Simulation summary

At the r2SCAN+rVV10 level, monoclinic (P21/c) ZrO2 with N on 1.56% of the anion sites and H on 1.56% of the anion sites (stress-free, Zr32O62NH cell) shows a monoclinic angle of 99.3 degrees and a volume per cation site of 35.09 Å³.